Calculated properties

Task: estimate the r²SCAN result for the P-4m2 phase of GaAlAs2 in which cadmium substitutes for 12.5% of the gallium atoms (1.4×10²¹ dopants per cm³) (chemically ordered alloy, periodic neutral impurities, r2SCAN lattice of the undoped host, spin-orbit coupling neglected) (remark: not checked against measurements).
Answer: Fermi level position below the valence band maximum of the undoped host at the same hole concentration with a jellium background 0.285 eV

Q: What does TASK on r2SCAN geometries give for BAs:Ge (F-43m, [Ge] = 1.1×10²¹ cm⁻³, 3.12% of the As sublattice) (periodic dopants in charge state q = 0, undoped lattice parameters from r2SCAN, w/o SOC) (remark: not checked against measurements)?
A: The E_V − E_F is 0.427 eV and the E_CBM − E_F is 1.933 eV.

Q: What does TASK on r2SCAN geometries give for heavily doped CdTe (F-43m) with 1.56% substitution of Te by As ([As] = 2.3×10²⁰ cm⁻³) (non-SOC calculation, ordered array of charge-neutral dopants, undoped r2SCAN+rVV10 cell parameters) (remark: not checked against measurements)?
A: The valence band maximum minus Fermi energy for the pristine crystal with an equal number of holes in the rigid-band picture is 0.081 eV and the rigid-band DOS at E_F of the host at the same p-type carrier concentration is 4.3e+21 per eV per cm³.

Q: What does LAK on r2SCAN geometries give for heavily doped ZnSe (F-43m) with 1.56% substitution of Zn by Li ([Li] = 3.4×10²⁰ cm⁻³) (periodic dopants in charge state q = 0, undoped lattice parameters from r2SCAN, w/o SOC) (remark: not checked against measurements)?
A: The E_V − E_F is 0.086 eV and the E_CBM − E_F is 2.422 eV.

Task: estimate the HSE06 on r2SCAN geometries result for BAs (F-43m) with Zn on 6.25% of the B sites (2.3×10²¹ cm⁻³) (periodic array of neutral dopants, at the undoped r2SCAN lattice, no spin-orbit coupling) (remark: not checked against measurements).
Answer: Fermi level position below the valence band maximum of the undoped host at the same hole concentration with a jellium background 0.612 eV

Q: What does r²SCAN give for InSb (F-43m) with Be on 6.25% of the In sites (9.0×10²⁰ cm⁻³) (periodic array of neutral dopants, at the undoped r2SCAN+rVV10 lattice, no spin-orbit coupling) (remark: not checked against measurements)?
A: The valence band maximum minus Fermi energy for the pristine crystal with an equal number of holes in the rigid-band picture is 0.307 eV and the rigid-band DOS at E_F of the host at the same p-type carrier concentration is 4.8e+21 per eV per cm³.

Task: estimate the TASK on r2SCAN geometries result for InSb (F-43m) with Cd on 1.56% of the In sites (2.3×10²⁰ cm⁻³) (periodic array of neutral dopants, at the undoped r2SCAN+rVV10 lattice, no spin-orbit coupling) (remark: not checked against measurements).
Answer: E_V − E_F 0.132 eV and E_CBM − E_F 0.531 eV

Q: What does r²SCAN give for AlP (F-43m) with C on 1.56% of the P sites (3.8×10²⁰ cm⁻³) (periodic array of neutral dopants, at the undoped r2SCAN lattice, no spin-orbit coupling) (remark: not checked against measurements)?
A: The E_V − E_F is 0.077 eV and the E_CBM − E_F is 2.001 eV.

Task: estimate the LAK on r2SCAN geometries result for BP (F-43m) with Ge on 3.12% of the P sites (1.3×10²¹ cm⁻³) (periodic array of neutral dopants, at the undoped r2SCAN lattice, no spin-orbit coupling) (remark: not checked against measurements).
Answer: E_V − E_F 0.328 eV and E_CBM − E_F 1.966 eV